Computed values

BaSiF$_6$ [#166] / DFT-PBEsol / lowest ω$_{opt}$(Γ) (< 0 if imaginary) 22.32 1/cm
AgTi [#51], ε$_{biax}$ = +2.4% in the (010) plane / PET-OMat-S (machine-learned potential) / lowest ω$_{opt}$(Γ) (< 0 if imaginary) 82.74 1/cm
NbCsNa$_2$O$_4$ [#121], ε$_{biax}$ = -3% in the (001) plane / r²SCAN+D3(BJ) / lowest ω$_{opt}$(Γ) (< 0 if imaginary) 89.16 1/cm / mean high-frequency relative permittivity 2.898 / polarization-averaged long-wavelength refractive index 1.702 / linear birefringence (e-ray index minus o-ray index) 0.010
Ca4BiTe2Br [I4/mmm], at 0.5 GPa / DFT-HSE06 / lowest ω$_{opt}$(Γ) (< 0 if imaginary) 50.90 1/cm
VFePtPd [I-4m2] / DFT-r2SCAN (remark: doubtful) / lowest ω$_{opt}$(Γ) (< 0 if imaginary) 136.3 1/cm
Zr$_3$Se$_4$Te$_2$ [#164] / rev-vdW-DF2 / lowest ω$_{opt}$(Γ) (< 0 if imaginary) 20.66 1/cm
GaHg$_2$AgS$_4$ [#121] / HISS+SOC / lowest ω$_{opt}$(Γ) (< 0 if imaginary) 33.39 1/cm
Y$_2$MgO$_4$ [#227] / DFT-r2SCAN / lowest ω$_{opt}$(Γ) (< 0 if imaginary) 64.97 1/cm / mean high-frequency relative permittivity 3.466 / polarization-averaged long-wavelength refractive index 1.862 / linear birefringence (e-ray index minus o-ray index) 0.000